DFT results

Formula	Symmetry	Case	Method	Remark	Hole effective mass (harmonic mean over directions) [m0]
senarmontite (Sb$_{2}$O$_{3}$)	-	-	rev-vdW-DF2	-	2.238
elpasolite ScKRb$_{2}$F$_{6}$	-	-	r2SCAN meta-GGA	doubtful	5.779
ordered AlSe$_{0.25}$S$_{0.75}$	P3m1	-	PBE+D3(BJ)	-	0.566
GeTi3O8	P312	-4.5% uniaxial strain along [0001], other dimensions held	GFN1-xTB (tight binding)	doubtful	2.945